Calculated properties

| compound | symmetry | case | functional | result |
|---|---|---|---|---|
| NaIrS2 | P63/mmc | - | PBEsol | volume 17.9 Å^3/atom |
| cubic LiBeZrAu | F4̄3m | - | PBEsol | lowest optical-branch frequency at the BZ center (negative for an imaginary mode) 187.4 cm⁻¹; Tr(κL)/3 at room temperature 8.723 W/(m·K); orientation-averaged phonon thermal conductivity at room temperature for isotopically pure material 8.982 W/(m·K) |
| cubic LaPd₂ | Fd3̄m | - | optPBE-vdW | lowest optical-branch frequency at the BZ center (negative for an imaginary mode) 36.83 cm⁻¹ |
| AgCuAl2S4 | I-42m | - | HSE06 | calculated band-gap energy 2.64 eV |
| tetragonal Hf₂GeN₄ | I4̄2d | - | r2SCAN+D3(BJ)-ATM+SOC | calculated direct gap Eg,dir 2.095 eV |
| tetragonal Co₂PtPdSi₂ | P4mm | ε_[110] = +0.75%, uniaxial | HSE06 | lowest optical-branch frequency at the BZ center (negative for an imaginary mode) 102.4 cm⁻¹ |
| hexagonal Ga₂Sb | P6₃/mmc | uniaxial strain ∥ [0001]: +2.4%, transverse dimensions constant | MVS | calculated band-gap energy 0.00 eV |
| tetragonal CaPt₃Ga₄ | P4/mmm | - | PET-OMAD-S (machine-learned potential) | volume 18.2 Å^3/atom |